trigonal LiAgRhCl6 (P-31c)
functional: r²SCAN
mean Bader basin volume (Li): 3.4 Å³
mean Bader basin volume (Ag): 18.1 Å³
mean Bader basin volume (Rh): 12.9 Å³
mean Bader basin volume (Cl): 25.9 Å³

tetragonal La7SiBi2N2 (I4/mmm)
functional: r2SCAN+rVV10
mean Bader basin volume (La): 24.2 Å³
mean Bader basin volume (Si): 35.2 Å³
mean Bader basin volume (Bi): 49.7 Å³
mean Bader basin volume (N): 14.1 Å³